First-principles data

According to PET-OMat-S+D3(BJ) (machine-learned potential), SrCaO₂ (R3̄m, rhombohedral) has a bulk modulus of 99 GPa.
According to Stillinger-Weber (force field), Hg₆S₅Se (R3m, rhombohedral) has a bulk modulus of 65 GPa.
At the PET-OMat-S (machine-learned potential) level, CaMg₃P₂N₆ (P1, triclinic) shows a bulk modulus of 139 GPa.
At the DFT (PBEsol) level, HgSO4 (Pmn21) shows a bulk modulus of 67 GPa.
At the DFT (PBEsol) level, YSc2In2N5 (C2/m) shows a bulk modulus of 185 GPa.
At the PET-OMAD-S (machine-learned potential) level, LuScSi₂O₇ (C2, monoclinic) shows a bulk modulus of 140 GPa.
At the DFT (PBEsol) level, Na₃AgBr₃I (Cm, monoclinic) shows a bulk modulus of 16 GPa.
At the PET-MAD-S 1.6 (machine-learned potential) level, Ti₂Ru₅Ir (Amm2, orthorhombic) shows a bulk modulus of 215 GPa.
According to DFT (LDA), Sn₄SSeTe₂ (R3̄m, rhombohedral) has a bulk modulus of 55 GPa.
According to PET-OMat-S (machine-learned potential), Zr₃Ti₅N₄ (Imm2, orthorhombic) has a bulk modulus of 183 GPa.
According to DFT (PBEsol), Ge₄SSeTe₂ (R3m, rhombohedral) has a bulk modulus of 47 GPa.
According to DFT (PBEsol), In2Ga2Sb3As (C2) has a bulk modulus of 50 GPa.
According to DFT (PBEsol), Ag2Ga3Al3 (R32) has a bulk modulus of 83 GPa.
According to DFT (PBEsol), AuGeSiP₃ (Cm, monoclinic) has a bulk modulus of 92 GPa.
According to PET-OMat-S (machine-learned potential), Hg₄TeSe₃ (P4̄3m, cubic) has a bulk modulus of 40 GPa.
According to DFT (PBEsol), Ga₂GeTe (I4̄2d, tetragonal) has a bulk modulus of 52 GPa.
According to PET-OMAD-S (machine-learned potential), MgBeSi2As4 (I-4) has a bulk modulus of 69 GPa.
According to DFT (PBEsol), MoNb₂W₃ (P4/mmm, tetragonal) has a bulk modulus of 269 GPa.
According to HSE12s, ZrIrCuAl (F4̄3m, cubic) has a bulk modulus of 178 GPa.
According to DFT (PBEsol), Co₄NiPtGa₆ (I4/mmm, tetragonal) has a bulk modulus of 195 GPa.
At the DFT (PBEsol) level, ZnY₂GeO₆ (R3̄, rhombohedral) shows a bulk modulus of 142 GPa.
At the DFT (PBEsol) level, Cd₅S₂SeTe₂ (R3m, rhombohedral) shows a bulk modulus of 49 GPa.
At the hybrid DFT (HSE06) level, BaPtZn₂ (R3̄m, rhombohedral) shows a bulk modulus of 56 GPa.
According to PET-OMat-S (machine-learned potential), NbCu2 (Immm) (remark: doubtful: it relaxed to a cell whose proportions differ from the given one's by over 8%) has a bulk modulus of 160 GPa.
At the SG4 level, Y₃CoAl₃Si₂ (P6̄2m, hexagonal) shows a bulk modulus of 103 GPa.
According to PET-MAD-S 1.6 (machine-learned potential), CsHSe (Ama2, orthorhombic) has a bulk modulus of 10 GPa.
According to DFT (LDA), Ag₂CuIn (P4/mmm, tetragonal) has a bulk modulus of 129 GPa.
According to HSE06+D3(BJ), In₂Al₄Se₃S₃ (Cm, monoclinic) has a bulk modulus of 32 GPa.
According to DFT (PBEsol), Cd₃Hg₃SeTe₅ (Pmm2, orthorhombic) has a bulk modulus of 43 GPa.
At the DFT (PBEsol) level, PdAs₂ (Pnnm, orthorhombic) shows a bulk modulus of 123 GPa.
At the DFT (PBEsol) level, Hf₅ZrO₃ (P31m, trigonal) shows a bulk modulus of 187 GPa.
At the HSE06+D3(BJ) level, ReWS₃Se (P3m1, trigonal) shows a bulk modulus of 74 GPa.